Simulation summary

According to harmonic transition-state theory on RPBE//rev-vdW-DF2, the elementary step Me-amd_ads + H2O_ads → HMe-amd_ads + OH_ads on the (111) facet of Rh (HMe-amd: N,N'-dimethylacetamidine, Me-amd: N,N'-dimethylacetamidinate) has a log₁₀(k1/s⁻¹), forward step, per site with θ = 1 for each adsorbed reactant, T = 200 °C of 3.7, a log₁₀(k1/s⁻¹), forward step, per site with θ = 1 for each adsorbed reactant, T = 300 °C of 4.7, a log₁₀(k1/s⁻¹), forward step, per site with θ = 1 for each adsorbed reactant, T = 400 °C of 5.5 and a log₁₀(k_−1/s⁻¹), reverse step, per site with θ = 1 for each reacting adsorbate, T = 300 °C of 13.0.